Simulation summary

| Compound | Symmetry | Method | Formation enthalpy [eV per atom] |
|---|---|---|---|
| CdNiRhTl | F-43m | RPA@r2SCAN | 0.02 |